| compound | symmetry | system | method | net spin moment [μ_B/atom] |
|---|---|---|---|---|
| CoFe₂O₁₀Zn₇ | P1 | - | PBE+U | 0.15 |
| CuSSeV | Pmm2 | under biaxial strain of -1% in the (001) plane | LDA | 0.50 |